Calculated properties

| Crystal | Symmetry | System | Method | Largest persistent d-electron local moment in the paramagnet [μB] | max. instantaneous d moment [μB] | Mass enhancement m*/m |
|---|---|---|---|---|---|---|
| Au2AgNiIn2 | C2 | +3% biaxial strain in the (010) plane | PBEsol+DMFT | 0.118 | 0.981 | 1.310 |